Calculated properties

With rev-vdW-DF2, we obtain for HCl on Al/Rh-terminated RhAl(110) in the presence of preadsorbed oxygen (8.9 × 10¹⁴ atoms/cm²) (slab cell with a surface area of 1.01 nm²) (remark: the surface itself rearranges; an adsorbed state may be short-lived; only a state on top of the layer, and a chemisorbed one may have been missed; may include a further rebuilding of the surface) a d(Cl–H) in the adsorbate of 1.33 Å.